DFT results

compound	space group	theory	remark	energy of mixing from CrB4 and NbB4 in the Immm structure [meV/atom]
NbCrB₈	C2/m, #12	rSCAN	doubtful: it includes the strain energy of another functional's geometry	54.44